First-principles data

Crystal, Symmetry, System, Method, Remark, Result
TaMoS3Se, "P-3m1, no. 164", under uniaxial strain of -1.2% in the [11-20] direction, PBE+D3(BJ), -, length of lattice vector a 3.257 Å; c-axis lattice parameter 24.37 Å; density 6.760 g/cc; avg. NN distance rNN 2.448 Å; min. S–1NN distance 2.417 Å; maximum first-shell bond length around sulfur 2.443 Å
Ga2AlAs3, "I-4m2, no. 119", -, SevenNet-l3i5 (machine-learned potential), -, elastic modulus C44 37.55 GPa; νH 0.293; HV (empirical estimate) 4.457 GPa; polycrystalline longitudinal sound velocity 4.712 km s⁻¹; polycrystalline shear wave velocity 2.548 km s⁻¹; Debye temperature from elastic constants 294.3 K
half-Heusler TiNiGe, -, -, MACE-MPA-0 (machine-learned potential), -, mean atomic volume 15.2 A^3/atom
Cs2InSbBr6, "Fm-3m, no. 225", -1% isotropic strain within the (111) plane, PBEsol, -, mean atomic volume 37.8 A^3/atom
Fe6CoPdNi2, "P4mm, no. 99", under uniaxial strain of +1.5% in the [100] direction, PBEsol, -, theoretical band gap 0.00 eV
HfZr2NbN4, "R3m, no. 160", under uniaxial strain of -0.75% in the [0001] direction, PBEsol, -, mean atomic volume 11.3 A^3/atom
NaLaHf2O6, "P4/mmm, no. 123", -, PBEsol+U, doubtful, electron effective mass m* 0.60 m_0
Co9Pt2Pd, "P4/mmm, no. 123", -, PBE, -, "near-Fermi-level density of states (DOS, window half-width ≈ 0.4 eV) 1.154 states/eV per atom; degree of spin polarisation around EF -67.71 %; highest spin magnetic moment among all atomic sites 1.782 μ_B"
MgZn5S6, "P3m1, no. 156", -, SevenNet-0 (machine-learned potential), -, formation energy -0.90 eV per atom
Zn2InAlO5, "P63/mmc, no. 194", -, WC, -, electron effective mass m* 0.25 m_0
ordered YSc0.5In0.5N2, "R3m, no. 160", -, LDA, -, theoretical direct band gap 1.441 eV
ordered Ga0.5Al0.5P0.5Sb0.5, "Pmm2, no. 25", -, PW91, -, lowest zone-center optical phonon frequency (negative if imaginary) 78.01 1/cm